DFT-r2SCAN run on PtS in P42/mmc, Sn substituting for Pt, 1 in 16 finished: substitution energy = 0.89 eV
AM05 run on AgNO3 in P2_12_12, Pb replacing Ag (Pb_Ag), 1 of 8 replaced (remark: doubtful: it includes the strain energy of another functional's geometry) finished: substitution energy = -0.83 eV
DFT-PBEsol run on Rh2Al5 in P6_3/mmc, Ge replacing Al (Ge_Al) (next to 6 Al and 6 Rh), 1 of 20 replaced finished: substitution energy = 1.43 eV
DFT-HSE06 run on alpha-Ge3N4, Mn replacing Ge (Mn_Ge) (site 2 of 2), 1 of 12 replaced finished: substitution energy = 1.80 eV
DFT-HSE06 run on MnAl in Pm-3m, Mg replacing Mn (Mg_Mn), 1 of 16 replaced finished: substitution energy = 0.68 eV
DFT-HSE06 run on γ-MoC in P-6m2, vanadium replacing Mo, 1 of 18 replaced (remark: doubtful: it includes the strain energy of another functional's geometry) finished: substitution energy = 0.06 eV
DFT-r2SCAN run on thortveitite-type In2Ge2O7 in C2/m, Co substituting for In, 1 in 6 (remark: doubtful: the cell isn't fully relaxed) finished: substitution energy = 2.46 eV
PET-OMAD-S (machine-learned potential) run on AgGaTe2 in I-42d, Be substituting for Ga, 1 in 8 finished: substitution energy = 0.17 eV
DFT (LDA) run on rhombohedral graphite (C), substitutional Ge atom (Ge_C), 1 of 50 replaced (remark: doubtful: it includes the strain energy of another functional's geometry) finished: substitution energy = 5.48 eV
DFT (LDA) run on Au2Cu2Sn in I4mm, Pt replacing Au (Pt_Au) (10-fold site), 1 of 10 replaced (remark: doubtful: it includes the strain energy of another functional's geometry) finished: substitution energy = -0.29 eV
PET-MAD-S 1.6 (machine-learned potential) run on BaAuSbTe3 in P2_1/m, Bi replacing Te (Bi_Te) (next to 1 Au and 2 Sb), 1 of 12 replaced finished: substitution energy = 1.13 eV
MACE-MPA-0 (machine-learned potential) run on Cd3HgSe2Te2 in Pm, P replacing Se (P_Se) (next to 3 Cd and 1 Hg), 1 of 8 replaced finished: substitution energy = 1.22 eV
DFT-HSE06 run on LiScTi2O6 in Pmc2_1, Mg replacing Li (Mg_Li), 1 of 4 replaced (remark: doubtful: it includes the strain energy of another functional's geometry) finished: substitution energy = 0.73 eV
DFT-r2SCAN run on ZrI2, S replacing I (S_I) (site 1 of 2) in a sheet, 1 of 24 replaced finished: substitution energy = -0.88 eV
DFT-r2SCAN run on CaCu8Zn4 in C2/m, Hg substituting for Zn, 1 in 8 finished: substitution energy = 0.86 eV
DFT-HSE06 run on LiNbO3-type ZnSnO3 in R3c, Ir substituting for Sn, 1 in 8 (remark: doubtful: it includes the strain energy of another functional's geometry) finished: substitution energy = 3.51 eV
optB88-vdW run on Sc2H2ClBr3 in P3m1, S replacing Br (S_Br) (site 3 of 3), 1 of 12 replaced (remark: doubtful: it includes the strain energy of another functional's geometry) finished: substitution energy = 2.15 eV
r2SCAN+SOC run on 2H-Ge, substitutional Cl atom (Cl_Ge), 1 of 36 replaced finished: substitution energy = 1.80 eV
MACE-MPA-0 (machine-learned potential) run on La2MnIr3Si4 in C222, Ge replacing Si (Ge_Si) (site 3 of 3), 1 of 12 replaced finished: substitution energy = 0.39 eV
DFT-PBEsol run on CaAu2Ge2 in I4/mmm, Al replacing Ge (Al_Ge), 1 of 10 replaced finished: substitution energy = -0.33 eV
DFT-HSE06 run on orthorhombic BaTiO3, Ru replacing Ti (Ru_Ti), 1 of 6 replaced (remark: doubtful: the cell isn't fully relaxed) finished: substitution energy = 6.83 eV
DFT-PBEsol run on W2NiB2 in Immm, C substituting for B, 1 in 14 finished: substitution energy = 2.09 eV
optB88-vdW run on Fe5B2Si in Fmmm, Pb replacing Fe (Pb_Fe) (4-fold site), 1 of 20 replaced (remark: doubtful: it includes the strain energy of another functional's geometry) finished: substitution energy = 6.85 eV
DFT-PBEsol run on HfNi2Si2 in I4/mmm, Ge replacing Si (Ge_Si), 1 of 18 replaced finished: substitution energy = 0.74 eV
PET-OMat-S (machine-learned potential) run on Pb4Sn3S4Se3 in Cm, Sb replacing S (Sb_S) (site 3 of 4), 1 of 12 replaced finished: substitution energy = 1.61 eV
DFT-r2SCAN run on MnFe2Ni in P4mm, Al replacing Ni (Al_Ni), 1 of 9 replaced (remark: doubtful: it includes the strain energy of another functional's geometry) finished: substitution energy = -1.19 eV
rev-vdW-DF2 run on MgPb3S4 in C2/m, Sb replacing Mg (Sb_Mg), 1 of 6 replaced (remark: doubtful: it includes the strain energy of another functional's geometry) finished: substitution energy = 2.83 eV
r2SCAN+D3(BJ)-ATM run on Ti4ZnInN2 in P-6m2, B replacing N (B_N), 1 of 8 replaced finished: substitution energy = 2.84 eV
r2SCAN+rVV10 run on RbKSb2S4 in C2, Ge substituting for Sb (site 2 of 2), 1 in 8 finished: substitution energy = 0.72 eV
DFT-PBEsol run on TiPt6Sn in P4/mmm, Al replacing Sn (Al_Sn), 1 of 4 replaced finished: substitution energy = -1.36 eV
DFT-r2SCAN run on Pt in Fm-3m, Mo substituting for Pt, 1 in 27 (remark: doubtful) finished: substitution energy = -1.66 eV
r2SCAN+D3(BJ) run on Li3HTeO4 in P2_1/m, Pb replacing Li (Pb_Li) (site 1 of 2), 1 of 12 replaced finished: substitution energy = 4.65 eV